Simulation summary

- TaP (space group I41md): RPBE on rescaled r2SCAN geometries (remark: not checked against measurements) bulk ballistic conductance per area at 300 K (along [010]) 0.0504 ×10¹⁵ S/m²
- PtAl (space group P213): PBEsol on rescaled r2SCAN geometries (remark: not checked against measurements) bulk ballistic conductance per area at 300 K (along [111]) 0.208 ×10¹⁵ S/m²
- Co (space group P63/mmc): DFT-PBEsol (remark: not checked against measurements) bulk ballistic conductance per area at 300 K (along [0001]) 1.39 ×10¹⁵ S/m²
- VSi2 (space group P6222): DFT-r2SCAN (remark: not checked against measurements) bulk ballistic conductance per area at 300 K (along [11-20]) 0.408 ×10¹⁵ S/m²
- NbSi2 (space group P6222): PBEsol + non-self-consistent spin-orbit coupling on rescaled r2SCAN geometries (remark: not checked against measurements) bulk ballistic conductance per area at 300 K (along [1-210]) 0.360 ×10¹⁵ S/m²
- RuAl (space group Pm-3m): PBEsol on rescaled r2SCAN geometries (remark: not checked against measurements) bulk ballistic conductance per area at 300 K (along [111]) 1.39 ×10¹⁵ S/m²
- Ag (space group Fm-3m): PBEsol on rescaled r2SCAN geometries (remark: not checked against measurements) bulk ballistic conductance per area at 300 K (along [1-21]) 0.886 ×10¹⁵ S/m²
- NiAl (space group Pm-3m): RPBE on rescaled r2SCAN geometries (remark: not checked against measurements) bulk ballistic conductance per area at 300 K (along [011]) 0.997 ×10¹⁵ S/m²
- TiN (space group Fm-3m): DFT-r2SCAN (remark: not checked against measurements) bulk ballistic conductance per area at 300 K (along [001]) 1.13 ×10¹⁵ S/m²
- Mo3Al (space group Pm-3n): RPBE on rescaled r2SCAN geometries (remark: not checked against measurements) bulk ballistic conductance per area at 300 K (along [111]) 0.502 ×10¹⁵ S/m²